DFT results

Calculations on the reaction La* + 3 Cl* + HBr(g) → La vacancy + LaCl2Br(g) + HCl(g) at a top La atom (originally bonded to 8 Cl) on LaCl3(10-10) (1.96 nm² cell) with RPBE//r2SCAN+rVV10 (remark: r2SCAN+rVV10 missed its lab check on which materials etch) yield an overall reaction energy per atom removed of 2.16 eV.

With HSE06-D3(BJ)//r2SCAN+rVV10, we obtain for the reaction Sn* + 4 F* + 2 HCOOH(g) → Sn vacancy + SnF2(HCOO)2(g) + 2 HF(g) at a top Sn atom (originally bonded to 6 F) on SnF4(001) (simulation cell with a 1.65 nm² cross-section parallel to the surface) (remark: r2SCAN+rVV10 missed its lab check on which materials etch) an overall reaction energy per atom removed of 3.60 eV.

With rev-vdW-DF2//r2SCAN+rVV10, we obtain for the reaction Zr* + 4 F* + 2 CO(g) → Zr vacancy + ZrF4(CO)2(g) at a top Zr atom (originally bonded to 6 F) on non-crystalline ZrF4 (simulation cell with a 1.39 nm² cross-section parallel to the surface) (remark: not checked against measurements; one site of one small amorphous model) an overall reaction energy per atom removed of 1.91 eV.

Calculations on the reaction Al* + 3 F* + 2 SiBr4(g) → Al vacancy + AlFBr2(g) + 2 SiFBr3(g) at a top Al atom (originally bonded to 6 F) on α-AlF3(01-12) at its sixfold site (1.92 nm² cell) with RPBE//r2SCAN+rVV10 (remark: r2SCAN+rVV10 missed its lab check on which materials etch) yield an overall reaction energy per atom removed of 2.79 eV.

Calculations on the etch reaction CdF2(s) + TMEDA(g) → CdF2(TMEDA)(g) (TMEDA = tetramethylethylenediamine) of CdF2 bulk (space group Fm-3m) with rev-vdW-DF2//r2SCAN+rVV10 (remark: only r2SCAN+rVV10 has a lab check's verdict) yield an overall reaction energy per atom removed of 1.11 eV.

With rev-vdW-DF2//r2SCAN+rVV10, we obtain for the reaction Zr* + 4 F* + 3 SiCl4(g) → Zr vacancy + ZrFCl3(g) + 3 SiFCl3(g) at a top Zr atom (originally bonded to 6 F; already out on the surface, 6.4 Å from its lattice site) on fluorinated monoclinic ZrO2(-111) surface at a F coverage of 18.0 nm⁻² (rebuilt surface, 1.33 nm² simulation cell) (remark: r2SCAN+rVV10 missed its lab check on which materials etch; the surface has many rebuilt forms, and lower ones may exist; the surface is metastable, as it has a lower form) an overall reaction energy per atom removed of 1.25 eV.

Calculations on the etch reaction 1/2 Al2O3(s) + 3 HCl(g) + NMe3(g) → AlCl3(NMe3)(g) + 1.5 H2O(g) of Al2O3 bulk (space group R-3c) with ωB97M-V//r2SCAN+rVV10 (remark: only r2SCAN+rVV10 has a lab check's verdict) yield an overall reaction energy per atom removed of -0.37 eV.

Calculations on the reaction Ga* + 3 F* + 2 HCOOH(g) → Ga vacancy + GaF(HCOO)2(g) + 2 HF(g) at a top Ga atom (originally bonded to 6 F) on GaF3(01-12) (6-fold coordinated site) (simulation cell with a 2.01 nm² cross-section parallel to the surface) with rev-vdW-DF2//r2SCAN+rVV10 (remark: r2SCAN+rVV10 missed its lab check on which materials etch) yield an overall reaction energy per atom removed of 3.16 eV.